{"compound": "Y3PSe2", "space_group": "Immm, orthorhombic", "method": "r2SCAN", "visible light transmittance of a 10 nm film [%]": 81, "spectral width of the indefinite-permittivity range [eV]": 0.00, "average interband ε₂ between 800 and 2500 nm": 8.5}
{"compound": "BaF", "space_group": "R-3m", "method": "r2SCAN", "visible light transmittance of a 10 nm film [%]": 67, "spectral width of the indefinite-permittivity range [eV]": 0.00, "average interband ε₂ between 800 and 2500 nm": 13}
{"compound": "CaAgO2", "space_group": "Cmmm, orthorhombic", "method": "r2SCAN", "visible light transmittance of a 10 nm film [%]": 70, "spectral width of the indefinite-permittivity range [eV]": 0.27, "average interband ε₂ between 800 and 2500 nm": 17}
{"compound": "CaPdSi", "space_group": "Pnma", "method": "r2SCAN", "visible light transmittance of a 10 nm film [%]": 49, "spectral width of the indefinite-permittivity range [eV]": 0.00, "average interband ε₂ between 800 and 2500 nm": 33}
{"compound": "TiAl3C3", "space_group": "P63/mmc, hexagonal", "method": "r2SCAN", "visible light transmittance of a 10 nm film [%]": 57, "spectral width of the indefinite-permittivity range [eV]": 0.90, "average interband ε₂ between 800 and 2500 nm": 1.6}
{"compound": "SrY4S6", "space_group": "Cmcm, orthorhombic", "method": "r2SCAN", "visible light transmittance of a 10 nm film [%]": 85, "spectral width of the indefinite-permittivity range [eV]": 1.38, "average interband ε₂ between 800 and 2500 nm": 4.3}
{"compound": "Sr3Au3Zn2", "space_group": "Cmcm", "method": "r2SCAN", "visible light transmittance of a 10 nm film [%]": 33, "spectral width of the indefinite-permittivity range [eV]": 0.00, "average interband ε₂ between 800 and 2500 nm": 38}
{"compound": "Ca4AuGa", "space_group": "C2/c, monoclinic", "method": "r2SCAN", "visible light transmittance of a 10 nm film [%]": 49, "spectral width of the indefinite-permittivity range [eV]": 0.00, "average interband ε₂ between 800 and 2500 nm": 34}